Sc6In2C (Fm-3m) by r2SCAN → mean Sc Bader volume 13.7 Å3, mean In Bader volume 41.1 Å3, mean C Bader volume 17.5 Å3
Y2CuSn3 (Fmmm) by r2SCAN → mean Y Bader volume 18.0 Å3, mean Cu Bader volume 19.1 Å3, mean Sn Bader volume 30.6 Å3
Y4SnSb3 (Pm-3m) by r2SCAN+rVV10 → mean Y Bader volume 17.1 Å3, mean Sn Bader volume 41.8 Å3, mean Sb Bader volume 42.2 Å3
Sr4MgAg3 (Pmm2) by r2SCAN → mean Sr Bader volume 24.9 Å3, mean Mg Bader volume 35.4 Å3, mean Ag Bader volume 44.2 Å3
Y11Ta5O28 (C2/m) by r2SCAN → mean Y Bader volume 12.3 Å3, mean Ta Bader volume 10.2 Å3, mean O Bader volume 13.7 Å3
Ba2HgSb2 (Cmc21) by r2SCAN+rVV10 → mean Ba Bader volume 30.5 Å3, mean Hg Bader volume 30.6 Å3, mean Sb Bader volume 47.7 Å3
RhPtZn (Cm) by r2SCAN → mean Rh Bader volume 14.7 Å3, mean Pt Bader volume 17.1 Å3, mean Zn Bader volume 10.7 Å3
YPd2AgGa2 (P-3m1) by r2SCAN → mean Y Bader volume 15.5 Å3, mean Pd Bader volume 21.3 Å3, mean Ag Bader volume 17.0 Å3, mean Ga Bader volume 16.1 Å3
SrAcScO4 (I4mm) by r2SCAN → mean Sr Bader volume 17.2 Å3, mean Sc Bader volume 7.9 Å3, mean Ac Bader volume 21.7 Å3, mean O Bader volume 14.8 Å3
Ba2Pt4Ga3Sn (P-4m2) by r2SCAN → mean Ba Bader volume 24.1 Å3, mean Pt Bader volume 25.8 Å3, mean Ga Bader volume 15.4 Å3, mean Sn Bader volume 20.3 Å3
Ba6Ru3O12Cl2 (P-3m1) by r2SCAN → mean Ba Bader volume 24.5 Å3, mean Ru Bader volume 10.0 Å3, mean O Bader volume 13.8 Å3, mean Cl Bader volume 37.7 Å3
BaFe2CmO5 (P4/mmm) by r2SCAN+U → mean Ba Bader volume 21.8 Å3, mean Fe Bader volume 9.4 Å3, average Bader volume of Cm 16.1 Å3, mean O Bader volume 12.4 Å3